First-principles data

| Crystal | Symmetry | Case | Method | ΔE_ads of oxygen calculated with this attempt's density functional [eV] | Adsorption energy of OOH calculated with this run's functional [eV] | Atomic oxygen adsorption energy minus OOH adsorption energy from the attempt's density functional [eV] |
|---|---|---|---|---|---|---|
| MoTe2 | Pmn2_1, orthorhombic | (001) surface plane, slab: large | r2SCAN+rVV10 | 2.12 | 4.18 | -2.06 |